DFT results

Al5 In1 Sb6 (P3m1) | PET-OMAD-S+D3(BJ) (machine-learned potential) | formation energy from the elements: -0.02 eV atom⁻¹
sodium bismuth titanate (R3), +1.6% uniaxial strain along [0001] | PBEsol | cell volume per atom: 11.7 Å^3/atom
Mo2 S3 Se1, 2D sheet, -1.6% uniaxial strain along a shortest lattice vector | PBE | E_vac − E_VBM: 5.62 eV
Hg2 Te3 Zn1 (C2), +1% biaxial strain in the (001) plane | RPBE+D3 | cell volume per atom: 30.7 Å^3/atom